r2SCAN meta-GGA predicts that the (10-11) surface of MgMn2As2 (P-3m1) (remark: may be polar) has a surface formation energy of 0.96 J m⁻². r2SCAN+rVV10 predicts that the ordered CaTe0.25S0.75 (11-20) surface (R3m) has a surface formation energy of 0.54 J m⁻². r2SCAN meta-GGA gives the Ru2GeP (011) surface (P21/c) a surface formation energy of 1.67 J m⁻². r2SCAN meta-GGA gives the LiTbO2 (001) surface (Pnma) a surface formation energy of 1.16 J m⁻². r2SCAN meta-GGA predicts that the (110) surface of CuAgZn2 (P4/mmm) has a surface formation energy of 1.23 J m⁻². r2SCAN+rVV10 predicts that the Hf2Sn (103) surface (Pnma) has a surface formation energy of 1.93 J m⁻². r2SCAN+U gives the (22-1) surface of CaMnGe2O6 (C2/c) a surface formation energy of 0.95 J m⁻². r2SCAN meta-GGA predicts that the MnC6H2O4N2·2H2O (010) surface (P-1) has a surface formation energy of 0.17 J m⁻². r2SCAN meta-GGA predicts that the (10-11) surface of MoB3 (R-3m) has a surface formation energy of 2.77 J m⁻². r2SCAN+rVV10 gives the (012) surface of Cu2CdSnTe2Se2 (Fmm2) a surface formation energy of 0.50 J m⁻². r2SCAN meta-GGA gives the (001) surface of Zr4AlGe7 (I-4m2) a surface formation energy of 1.30 J m⁻². r2SCAN+rVV10 gives the Ac3InS6 (131) surface (Cmc21) a surface formation energy of 0.73 J m⁻².